Simulation summary

Within MACE-MPA-0 (machine-learned potential), CdAl5 (P-1) (remark: doubtful) is found to have a formation energy of 0.08 eV/atom.
rutile vanadium(IV) oxide (+2% strain along [110], no Poisson relaxation) was studied in GGA-PBEsol, where its D(E) averaged from about 0.2 eV below to about 0.2 eV above E_F equals 0.520 states/eV per atom, its spin polarization ratio near the Fermi energy equals 82.96 %, its maximum atom-resolved spin moment equals 0.883 μ_B, its strain energy E_s equals 6.077 meV per atom and its σ_uniaxial (tensile > 0) equals 9.707 GPa.
Within rVV10, germanium(IV) chloride (C2/c, No. 15) (at a pressure of 3 GPa) (remark: without LO-TO splitting) is found to have a highest Γ-point phonon frequency of 433 cm⁻¹.
Cd3WN4 (I-42m, No. 121) was studied in HSE06+BSE, where its exciton binding energy (lowest direct state) equals 0.281 eV and its energy of the first bright exciton equals 2.524 eV.
sulfur(IV) oxide (Pmc2_1, No. 26) was studied in PET-OMat-S+D3(BJ) (machine-learned potential), where its softest optical mode frequency at q = 0 (negative if unstable) equals -73.59 cm⁻¹.
Within HSE, Mg3VO4 (P2/c, No. 13) (-2.4% (100) biaxial strain) is found to have a longest Mg bond length in the first coordination shell of 2.103 Å and an out-of-plane strain ε_⊥ for the (100) orientation of 1.230 %.
ordered AlP0.5Sb0.5 (R3m, No. 160) was studied in HSE, where its calculated energy gap equals 1.02 eV.
LaSc2InN4 (I4/mmm, No. 139) was studied in r²SCAN, where its average volume per atom equals 13.8 A^3/atom.
Within PET-OMat-S (machine-learned potential), In2Au4SbBi (Fmmm, No. 69) is found to have a formation energy of -0.09 eV/atom.
Ti3Zn2Al (P4/mmm, No. 123) was studied in PET-OMat-S (machine-learned potential), where its average volume per atom equals 15.8 A^3/atom.
Within r²SCAN, Pt3Cu2 (R-3m, No. 166) (at a pressure of 4 GPa) is found to have an average volume per atom of 13.7 A^3/atom.
AgAl4 (C2/m) was studied in r²SCAN, where its electron-phonon coupling strength λ equals 0.434 and its 300 K electron mean free path equals 14.61 nm.
thortveitite-type Sc2Ge2O7 (C2/m) (+1.5% biaxial strain in the (100) plane, other dimensions held) was studied in GGA-PBEsol (remark: without LO-TO splitting), where its highest Γ-point phonon frequency equals 968 cm⁻¹.
Zr2MoC (P-6m2, No. 187) was studied in r²SCAN, where its D(E) averaged from about 0.2 eV below to about 0.2 eV above E_F equals 0.909 states/eV per atom.
Ga5AlSb6 (P3m1, No. 156) was studied in r²SCAN, where its formation energy equals -0.24 eV/atom.
V3Mo (P4/mmm, No. 123) was studied in HSE, where its elastic tensor component C44 equals -93.22 GPa.
Within r²SCAN, MoRh2Zn (P4/mmm) is found to have an average volume per atom of 13.9 A^3/atom.
Within MS-PBEl, TaMoSi2As2 (P4mm, No. 99) is found to have a D(E) averaged from about 0.2 eV below to about 0.2 eV above E_F of 0.364 states/eV per atom.
D022-Mn3Ga (I4/mmm, No. 139) was studied in GGA-PBEsol, where its formation energy equals -0.09 eV/atom.
magnesium metatitanate (C2/m, No. 12) was studied in r²SCAN, where its formation energy equals -3.21 eV/atom. Measurements on MgTiO3 (geikelite, R-3) find a formation enthalpy of -1572.8 kJ/mol (298.15 K).
ScTiN2 (R-3m) was studied in GGA-PBEsol, where its B_0 equals 256 GPa.
Zn3LaAl8 (P3m1, No. 156) was studied in r²SCAN+SOC, where its calculated energy gap equals 0.00 eV.
Within HSE, ordered Ba0.25Sr0.25Ca0.5AuZn (C2/m, No. 12) is found to have a formation energy of -0.56 eV/atom.
Within GGA-PBEsol, ordered Al1.5Ga0.5S2Se (Cm, No. 8) is found to have a formation energy of -0.90 eV/atom.
Within GGA-PBEsol, ordered MgLaAgSi1.5Ge0.5 (C2, No. 5) is found to have a D(E) averaged from about 0.4 eV below to about 0.4 eV above E_F of 0.411 states/eV per atom, a Voigt–Reuss–Hill shear modulus of 42.56 GPa, an E_VRH of 108.9 GPa, a largest normal-mode wavenumber at the simulation cell's Brillouin-zone center of 413.9 cm⁻¹, a mixing energy relative to MgLaAgSi2 and MgLaAgGe2 in the I-4m2 structure of 1.225 meV per atom and a Poisson's ratio (Voigt–Reuss–Hill average) of 0.280.
Within HSE, ordered In0.2Ga0.4Al0.4Sb (Imm2, No. 44) is found to have a calculated lowest direct band-gap energy E_dir of 1.114 eV.
V3Mo2 (R-3m, No. 166) (at a pressure of 3 GPa) was studied in PET-OMat-S (machine-learned potential), where its average volume per atom equals 14.1 A^3/atom.
Tl2CdPbBr6 (R3, No. 146) was studied in SevenNet-l3i5 (machine-learned potential) (remark: without LO-TO splitting), where its highest Γ-point phonon frequency equals 145 cm⁻¹.
Within GGA-PBEsol, PbCdSn2Sb4 (I-4, No. 82) is found to have a formation energy of 0.13 eV/atom.
Within PET-MAD-S 1.6 (machine-learned potential), In3Ga3Sb2AsP3 (Cm, No. 8) is found to have a formation energy of -0.30 eV/atom.
VRe (Pm-3m) was studied in optB88-vdW, where its formation energy equals -0.38 eV/atom.
Ga4Al3N5P2 (Cm, No. 8) was studied in r²SCAN, where its average volume per atom equals 13.3 A^3/atom.